DFT results

| compound | symmetry | system | functional | remark | formation energy [eV/atom] | experiment |
|---|---|---|---|---|---|---|
| BiAlO₃ | I4/mcm | - | DFT (PBE) | - | -2.05 | - |
| WSTe | P6₃mc | - | DFT (LDA) | - | -0.50 | - |
| HfNbO4 | P-4m2 | - | BLYP | doubtful: it includes the strain energy of another functional's geometry | -3.02 | - |
| Nb₃WO₈ | P2/m | - | DFT (r2SCAN) | doubtful: it includes the strain energy of another functional's geometry | -2.59 | - |
| CdMgHg₂STe₃ | Aem2 | - | PET-OMat-S (machine-learned potential) | - | -0.42 | - |
| InLiS | Pma2 | - | DFT (PBEsol) | doubtful: it includes the strain energy of another functional's geometry | -0.67 | - |
| Ti₃GeO₈ | C2 | - | DFT (PBEsol) | - | -2.71 | - |
| CuPSe2 | R3m | - | DFT (PBE) | - | 0.02 | - |
| cubic aluminium nitride | F4̄3m | - | DFT (PBE) | - | -1.39 | AlN (P63mc): formation enthalpy = -318 kJ/mol (298.15 K) |
| ordered CaMg₁.₇₅Zn₀.₂₅ | Amm2 | - | MACE-MPA-0 (machine-learned potential) | - | -0.13 | - |
| In₂Al₃AsSb₄ | Imm2 | - | PBE+D3 | - | -0.18 | - |
| PdAuAg₆In₄ | Cm | - | WC | doubtful: it includes the strain energy of another functional's geometry | -0.15 | - |
| Ta3NbC4 | Cmmm | - | DFT (PBEsol) | - | -0.67 | - |
| Rb₃K₃Au₂O₂ | P4̄m2 | - | AM05 | - | -0.68 | - |
| L21 Ru₂FeSn | - | - | DFT (PBE) | - | 0.07 | - |
| GdGa3O6 | R3 | - | SevenNet-l3i5 (machine-learned potential) | - | -2.18 | - |
| CaFe₂PbO₆ | P4/mmm | - | DFT (PBE) | - | -1.55 | - |
| Mg₆SeSTe₄ | P3 | - | DFT (r2SCAN) | - | -1.20 | - |
| TiNiAl2 | Fm-3m | - | MACE-MPA-0 (machine-learned potential) | - | -0.34 | - |
| Ag2PdSn | Pm | - | DFT (PBEsol) | - | -0.21 | - |
| TiMg | R-3m | - | DFT (r2SCAN) | - | 0.21 | - |
| Ga₂AlSb₃ | Cm | - | DFT (PBE) | - | -0.17 | - |
| ordered Ta₀.₅Nb₀.₅Al₃ | C2/m | C2/m order with 83% unlike pairs | r2SCAN+rVV10 | doubtful: it includes the strain energy of another functional's geometry | -0.43 | - |
| NbN | I41md | - | DFT (PBE) | - | -1.14 | NbN (hexagonal): formation enthalpy = -56.8 kcal/mol |
| CaZnF2I2 | R-3m | - | DFT (PBE) | - | -1.73 | - |
| Cd₃Zn₂S₃Se₂ | Cm | - | r2SCAN+D4 | doubtful: it includes the strain energy of another functional's geometry | -0.84 | - |
| InAl₂P₃ | P3m1 | - | DFT (PBE) | doubtful: it includes the strain energy of another functional's geometry | 0.10 | - |
| SiSn | P-3m1 | - | PET-MAD-S 1.6 (machine-learned potential) | - | 0.20 | - |
| octalithium stannate | R3̄ | - | SevenNet-0+D3(BJ) (machine-learned potential) | - | -2.02 | - |
| TiWAl6 | P4/mmm | - | DFT (r2SCAN) | - | -0.32 | - |
| MgCuH₃F | Amm2 | - | DFT (PBEsol) | - | -0.63 | - |
| YInGa₂O₆ | R3 | - | MACE-MPA-0 (machine-learned potential) | - | -2.30 | - |